amorphous SiO₂ with a surface OH density of 4.1 nm⁻², band of the twist of CH2 bonded to C and O (one mode per cell) at the reacting site after the step O-H* + SiMe3(OEt) → O-SiMe2(OEt)* + CH4, 1.5 nm² cell by r2SCAN+rVV10 (remark: such values missed their lab check in r2SCAN+rVV10; one small patch, and a learned potential made the glass; the product may have lower forms) => harmonic wavenumber 1309 cm-1